Ge7F16 (Cc) by r2SCAN+rVV10 -> interlayer binding energy without relaxation of the isolated layer 127.3 meV/Å², d_interlayer (bulk) 8.88 Å, closest interlayer contact distance 2.70 Å
C3H5N2NaO4S (P21/c) by r2SCAN+rVV10 -> interlayer binding energy without relaxation of the isolated layer 58.9 meV/Å², d_interlayer (bulk) 9.20 Å, closest interlayer contact distance 1.76 Å
BiIn2GaS6 (P21/m) by r2SCAN+rVV10 -> interlayer binding energy without relaxation of the isolated layer 94.5 meV/Å², d_interlayer (bulk) 9.98 Å, closest interlayer contact distance 3.11 Å
AgVO3·H2O (Pnma) by r2SCAN+rVV10 -> interlayer binding energy without relaxation of the isolated layer 96.8 meV/Å², d_interlayer (bulk) 7.69 Å, closest interlayer contact distance 1.72 Å